DFT results

neutral Rb atom interacting with a neutral Ir atom in vacuum, lowest electronic state found, head-on collision, vs. center-of-mass energy
functional: scalar-relativistic Hartree-Fock
remark: not checked against measurements
distance of closest approach (at 300 eV): 0.948 Å
distance of closest approach (at 1000 eV): 0.703 Å
distance of closest approach (at 3000 eV): 0.516 Å

amorphous Ga2O3, Ga atom (neighbours O at 1.80, 1.82, 1.84 and 1.85 Å; nearest metal Ga at 2.83 Å; 2.65 Å from the defect) at interstitial H (charge 0; as H on metal; nearest metals Ga at 1.8 Å, Ga at 2.2 Å, Ga at 2.6 Å, Ga at 2.8 Å and Ga at 3.4 Å)
functional: LAK on r²SCAN geometries
remark: a learned potential made the glass; the isotropic part lacks core polarization; this form is never the stable one in HSE06
isotropic ⁶⁹Ga hyperfine coupling: -19.9 MHz
principal ⁶⁹Ga hyperfine value (smallest in size): -19.4 MHz
principal ⁶⁹Ga hyperfine value (middle in size): -19.5 MHz
principal ⁶⁹Ga hyperfine value (largest in size): -20.7 MHz

diamond cubic Si in Fd-3m, interstitial O, charge 0
functional: r²SCAN
remark: such values missed their lab check; one k-point can split like atoms by about 0.3 eV; the frozen core may make Si's shifts 10 to 20% too large
initial-state Si 2p binding-energy shift from the perfect crystal (mean over 2 atoms 1.6 Å from the defect's centre): 0.25 eV
initial-state Si 2p binding-energy shift from the perfect crystal (mean over 2 atoms 3.0 Å from the defect's centre): -0.20 eV
initial-state Si 2p binding-energy shift from the perfect crystal (mean over 2 atoms 3.1 Å from the defect's centre): -0.20 eV
initial-state Si 2p binding-energy shift from the perfect crystal (mean over 2 atoms 3.2 Å from the defect's centre): -0.17 eV
initial-state Si 2p binding-energy shift from the perfect crystal (mean over 6 atoms 3.9 Å from the defect's centre): 0.06 eV
initial-state Si 2p binding-energy shift from the perfect crystal (one atom 4.1 Å from the defect's centre): 0.06 eV

4H-SiC, O–O complex (O$_\text{C}$–O$_\text{i}$), 4H polytype, charge +1, spin 1/2, on the hexagonal site of C, about Cs symmetry, nucleus: Si with 4 C at 1.88 to 1.90 Å, 3.05 Å from the atom with the most spin, mean of 2 alike
functional: HSE
remark: this charge is never the stable one; the isotropic part lacks core polarization
principal ²⁹Si hyperfine value (smallest in size): -18.8 MHz
principal ²⁹Si hyperfine value (middle in size): -19.4 MHz
principal ²⁹Si hyperfine value (largest in size): -21.5 MHz

an O vacancy holding one H in amorphous In-Ga oxide (In:Ga = 2:1), mean over sites
functional: HSE06 (relaxed in HSE06) + transition-state theory with r²SCAN prefactors
remark: a learned potential made the glass; not checked against measurements; in r2SCAN it would probably ionise first at some sites
log10 of the lowest-barrier hop's rate per second (charge +1, H moves among the metals, at 100 °C): -9.9
log10 of the lowest-barrier hop's rate per second (charge +1, H moves among the metals, at 250 °C): -3.2
log10 of the lowest-barrier hop's rate per second (charge +1, H moves among the metals, at 400 °C): 0.5

gaseous LuMe⁺, doublet, cation of: methyllutetium
functional: ωB97X-D3(BJ)
Hirshfeld charge on the Lu atom: 1.13 e
Hirshfeld charge on the methyl ligand: -0.13 e
Hirshfeld spin population on the Lu atom: 0.93
Hirshfeld spin population on the methyl ligand: 0.07

Ni at the Cu(111)/TiN(111) coincidence interface with Ti-terminated TiN, solute coverage 1 atom per 0.66 nm², 4:3 coincidence cell, 30° rotation, TiN strained -2.4% and -2.4%
functional: r²SCAN
remark: this method missed its lab check; an idealized interface, with no sites tried inside the TiN; the conductor would break within itself first
Rice-Wang change in the work of separation per solute atom (negative if embrittling) (solute on the TiN fracture surface): 0.49 eV
change in the work of separation per area (solute on the TiN fracture surface): 0.12 J/m²

Mg-doped wurtzite GaN with 12.5% cation substitution and compensating N vacancies on 4.17% of N sites, σ = 0, single SQS configuration, Ga$_{42}$Mg$_6$N$_{46}$
functional: HSE06 on r²SCAN+rVV10 geometries
remark: this method missed its lab check
theoretical band gap (counting any defect levels): 1.43 eV

the reaction NH3* → NH2* + H* on Rh(111) precovered with 6.0 N per nm², 1.01 nm² cell
functional: optB88-vdW//rev-vdW-DF2
remark: the same calculation in rev-vdW-DF2 missed its lab check on clean surfaces' barriers; the layer rearranges into a lower form than its reference; the layer has a lower arrangement that the search missed
reverse activation barrier from the separately adsorbed products: 1.06 eV

gaseous IrI(CO)⁺, doublet, cation of: carbonyliodoiridium
functional: ωB97X-D3(BJ)
harmonic wavenumber (mode 1 of 6 in ascending order): 91 cm-1
harmonic wavenumber (mode 2 of 6 in ascending order): 264 cm-1
harmonic wavenumber (mode 3 of 6 in ascending order): 437 cm-1
harmonic wavenumber (mode 4 of 6 in ascending order): 471 cm-1
harmonic wavenumber (mode 5 of 6 in ascending order): 550 cm-1
harmonic wavenumber (mode 6 of 6 in ascending order): 2248 cm-1

Ru at the Σ9 (114)[1-10] symmetric tilt grain boundary in bcc Mo, substituting for Mo 1.3 Å from the boundary plane, one solute atom per 0.84 nm²
functional: r²SCAN
remark: this method missed its lab check
segregation energy from a substitutional site in bulk Mo (negative if bound): -0.80 eV

t-phase ZrO$_2$ (space group P42/nmc) with 3.12 cation% Ba and 6.25 cation% Nb, σ = 0, single SQS configuration, Zr$_{29}$Nb$_2$BaO$_{64}$
functional: r²SCAN+rVV10
remark: the tetragonal cell is distorted, and is tetragonal only on average; the cell is held, and may deform if free
mean Born effective charge of Nb: 6.16 e
mean Born effective charge of Zr: 5.46 e
mean Born effective charge of Ba: 2.86 e
mean Born effective charge of O: -2.71 e